{"compound": "AuLa₂LiO₂Te₂", "space_group": "P-4m2", "method": "SevenNet-0 (machine-learned potential)", "lowest optical phonon at the zone centre (negative if imaginary) [cm⁻¹]": 28.90}
{"compound": "HfNi2P2", "space_group": "P-3m1", "method": "vdW-DF-C09", "volume [Å³/atom]": 14.0}